Computed values

1. Si-on-C substitutional center near the interface of SiO2 with the polar basal planes of 4H-SiC, interface 2: SiO2 on the (000-1) C-polar face of 4H-SiC, site 3.0 Å into the 4H-SiC, 4 Si neighbours: TASK (remark: one site in one model; a metastable level in HSE06; the same calculation in HSE06 missed its lab check) E_t − E_v (0/-1), 4H-SiC 2.91 eV, E_t − E_v (-1/-2), 4H-SiC 2.70 eV